Computed values

B- and P-doped silica glass with B:P:Si = 3:2:14 (simulated as Si28B6P4O75), reaction B-O + NH3 → B-NH2 + H-O of one molecule with one B-O bond, reactant complex at one typical site, bond length 1.36 Å, attacked B bound to 3 O, leaving O bound to 1 B and 1 Si with a bond angle of 127°; r2SCAN+rVV10 (remark: the glass is a bond-switching model); Bader effective charge of the B being attacked 2.43 e; q_Bader(leaving O) -1.63 e; AIM charge on the nitrogen atom from the reactant molecule -1.34 e; Bader charge q(H) of the transferred atom 0.49 e